Simulation summary

Compound & Space group & Case & Theory & Result \\
\hline
hafnium zirconium nitride (Hf$_3$ZrN$_4$) & Pm$\bar{3}$m & neutral hafnium antisite on the zirconium site, 32-atom cell & DFT-PBEsol & electronic DOS in a window of about ±0.4 eV centered on the Fermi energy 0.293 states/eV per atom \\
lanthanum yttrium nitride (LaY$_4$N$_5$) & R$\bar{3}$m & substitutional oxygen impurity at the nitrogen site (site 2 of 3), 1 in 15 & MACE-MPA-0 (machine-learned potential) & substitutional energy -3.59 eV \\